- AgZn2I5 [P1], at 1.5 GPa: r²SCAN average volume per atom 33.8 Å3/atom
- Ba₂PbF₆ [Immm], +1.6% isotropic strain within the (010) plane: r2SCAN+SOC average volume per atom 19.2 Å3/atom
- AgAlC₄N₄ [P4̄3m]: r²SCAN average volume per atom 23.6 Å3/atom
- Ir3Au [R-3m], +2% biaxial strain in the (0001) plane: r²SCAN average volume per atom 15.3 Å3/atom